PBEsol gives Ir3CoTi4Sb4 (P-43m, cubic) (remark: without LO-TO splitting) a highest phonon wavenumber at q = 0 (without LO–TO splitting) of 292 cm-1.
MACE-MPA-0 (machine-learned potential) predicts that Al3GaIn3P7 (R3m, rhombohedral) (remark: without LO-TO splitting) has a highest phonon wavenumber at q = 0 (without LO–TO splitting) of 428 cm-1.